Computed values

baddeleyite-type hafnium oxide, Mn at the Hf position, charge +2, spin 5/2, about C1 symmetry, nucleus: O with 1 Mn at 2.01 Å and 3 Hf at 2.21 to 2.58 Å, 2.01 Å from the atom with the most spin / PBEsol on HSE06 geometries / ¹⁷O isotropic hyperfine coupling constant -1.65 MHz / electron–nuclear dipolar coupling constant T for ¹⁷O (A∥ = A_iso + 2T) -3.24 MHz / nuclear quadrupole coupling constant of ¹⁷O -2.49 MHz / integrated spin magnetization in the atom's Voronoi volume 0.118 electrons
quartz (silica) (P3_221), Mg-C pair (Mg_Si–C_O), charge 0, spin 1, about C1 symmetry, nucleus: O with 2 Si at 1.61 to 1.62 Å, 3.09 Å from the atom with the most spin / DD-PBE0 on HSE06 geometries (remark: the ground state is unsure) / ¹⁷O isotropic hyperfine coupling constant -5.12 MHz / electron–nuclear dipolar coupling constant T for ¹⁷O (A∥ = A_iso + 2T) -1.00 MHz / nuclear quadrupole coupling constant of ¹⁷O -5.57 MHz / integrated spin magnetization in the atom's Voronoi volume 0.016 electrons